Calculated properties

We ran r2SCAN+rVV10 on the clean Ru(0001) surface after uptake of 4.0 Cl atoms/nm² (0.76 nm² cell) (remark: from a provisional projection) and found that its mean Cl–Ru pair ICOHP at the fcc adsorption site (added Cl coordinated by 3 Ru) is -1.81 eV and its mean ICOBI bond order of the Cl–Ru bonds of an fcc-site Cl adatom bonded to 3 Ru is 0.26.